Calculated properties

When a neutral Ga vacancy (site 3 of 6) in Ga6AlPAs6 (R3m) (42-atom cell, from the pure elements) is calculated with HSE (remark: doubtful: it includes the strain energy of another functional's geometry), the formation energy is 4.33 eV. When a neutral Mg vacancy (next to 12 Mg) in Mg14SiSb (P-6m2) (32-atom cell, from the pure elements) is calculated with vdW-DF-cx (remark: doubtful: it includes the strain energy of another functional's geometry), the formation energy is 1.01 eV. When neutral V_{C} (next to 6 Ta) in trigonal HfTa3C2As2 (P3m1, trigonal) (relative to the pure elements, supercell of 32 atoms) is calculated with HSE (remark: doubtful: it includes the strain energy of another functional's geometry), the formation energy is 2.23 eV. We ran r²SCAN-L on a neutral Si vacancy (5-fold site) in Ca2ScPt4Si3 (C222) (30-atom cell, from the pure elements) (remark: doubtful: it includes the strain energy of another functional's geometry) and found that its formation energy is 1.58 eV. We ran MACE-MPA-0 (machine-learned potential) on neutral V_{Al} (site 1 of 2) in orthorhombic Sc4AgAl3 (Pmmm, orthorhombic) (relative to the pure elements, supercell of 32 atoms) and found that its formation energy is 1.58 eV. When a neutral Sn-on-Ca antisite (site 2 of 2) in Ca3LaSn12 (P4/mmm) (32-atom cell, from the pure elements) is calculated with GGA-PBEsol (remark: doubtful), the formation energy is 2.14 eV. When neutral Te_{i} in triclinic Ge8SSe6Te (P1, triclinic) (relative to the pure elements, supercell of 32 atoms) is calculated with PET-OMat-S (machine-learned potential), the formation energy is 1.86 eV. When neutral V_{Nb} in tetragonal Ti2NbGe2 (P4/mbm, tetragonal) (relative to the pure elements, supercell of 40 atoms) is calculated with r²SCAN+SOC, the formation energy is 3.01 eV. When neutral V_{Se} (site 6 of 7) in trigonal InGa7TeSe7 (P3m1, trigonal) (relative to the pure elements, supercell of 48 atoms) is calculated with HSE06+D3(BJ) (remark: doubtful: it includes the strain energy of another functional's geometry), the formation energy is 3.85 eV. We ran GGA-PBEsol on a neutral Pb-on-Ba antisite (site 1 of 2) in Ba3Ti2PbO9 (Amm2) (30-atom cell, from the pure elements) and found that its formation energy is 4.19 eV. When a neutral Ag vacancy in AgIn3As2Se2 (P-4m2) (32-atom cell, from the pure elements) is calculated with r²SCAN, the formation energy is 0.88 eV. We ran r²SCAN on neutral Sc_{Mo} (next to 6 Mo and 2 Sc) in orthorhombic ScMo5 (Cmmm, orthorhombic) (Sc-rich environment, 36 atoms per supercell) and found that its formation energy is 0.77 eV.